DFT results

At the r²SCAN with semicore states level, a Zn atom (bonded to 3 O at 1.87 to 2.04 Å) in InGaZnO4 (amorphous, low density, 5.53 g/cm³) (quenched structure 8, no defects) (remark: such values missed their lab check; a learned potential made the glass; the sign means little, as η is near 1) shows a ⁶⁷Zn quadrupole coupling constant (C_Q) of 48.0 MHz.